With DFT (PBEsol), we obtain for Cu substituting for Al at the Σ5 (210)[001] symmetric tilt grain boundary in L12 Al3Sc (one solute atom per 1.12 nm²) (remark: not checked against measurements) a segregation energy from a substitutional site in bulk Al3Sc (negative if bound) (most stable site) of -0.60 eV.
With rev-vdW-DF2//r2SCAN+rVV10, we obtain for the reaction O(surface) + 2 HF(g) → 2 F(surface) + H2O(g) on initially bare a-HfO2 after replacement of 2.5 O/nm² with F (2 F per O replaced) (surface unit cell of 1.20 nm²) (remark: not checked against measurements; a rebuilt layer, which a real surface needn't reach; one patch of a glass that a learned potential made) a mean reaction energy (from zero up to this coverage) of -2.23 eV and a mean reaction energy (from 0.8 per nm² up to this coverage) of -1.95 eV.
Calculations on the reaction Nb-O + H2O → Nb-OH + H-O of one molecule with one Nb-O bond in amorphous Nb2O5 (at one 2 Å bond picked as typical, with the attacked Nb bonded to 6 O, and the leaving O to 2 Nb at an angle of 163° to the bond) with transition-state theory on r2SCAN+rVV10 (remark: not checked against measurements; a learned potential made the glass; other bonds change too; may be several orders of magnitude too high; the search is unsure in glasses with a metal; rough, as the saddle's unstable mode wasn't resolved; the attacked bond doesn't fully break; no tunnelling or back reaction) yield a log10 of the rate per bond in s⁻¹ (in equilibrium with the gas at 1 bar, 25 °C) of -9.4.
With r2SCAN+rVV10, we obtain for the reaction [C2H3O2]* + Mo(NMe2)4 → NMe2* + [C2H3O2]Mo(NMe2)3 (Mo(NMe2)4 = tetrakis(dimethylamido)molybdenum) at a full inhibitor layer of acetic acid (bound by AcOH + OH* → C2H3O2* + H2O; 3.4 per nm²) on amorphous SiO2 with 4.1 OH per nm² (1.45 nm² cell) (remark: not checked against measurements; an unconfirmed saddle; one patch of a glass that a learned potential made; the slab has a lower form) a transition-state energy (relative to the separated reactants) of -0.15 eV and an activation barrier (from the adsorbed state) of 0.60 eV.
Calculations on SiH3(NEt2) adsorbed on bare TiN(100) (adsorbed without dissociation, 0.86/nm²) with r2SCAN+rVV10 (remark: this method missed its lab check) yield an adsorption energy (negative if bound) of -1.91 eV.
Calculations on the reaction Ir(C2H4)2(acac)* + H* → Ir(C2H4)2* + Hacac* on Ir(111) (Hacac: acetylacetone (enol), acac: acetylacetonate) with harmonic transition-state theory on optB88-vdW//rev-vdW-DF2 (remark: the same calculation in rev-vdW-DF2 missed its lab check on barriers; only an estimate, as no saddle converged) yield a log10 of the forward rate constant in s⁻¹ (200 °C, per site at unit coverages) of 10.6, a log10 of the forward rate constant in s⁻¹ (300 °C, per site at unit coverages) of 11.2, a log10 of the forward rate constant in s⁻¹ (400 °C, per site at unit coverages) of 11.6 and a log10 of the backward rate constant in s⁻¹ (300 °C, per site at unit coverages) of 8.1.
With rev-vdW-DF2, we obtain for the surface reaction cyclo[CH2CH2CH2CH2CH](ads) → cyclo[CH2CH2CH2CHCH](ads) + H(ads) on CoSi2(110) with mixed Co/Si termination (remark: not checked against measurements) a reaction energy (each species adsorbed separately) of -0.12 eV.
Calculations on gaseous OsO2(SiH3O)(OH) with ωB97X-D3(BJ) yield a dipole moment of 2.14 D.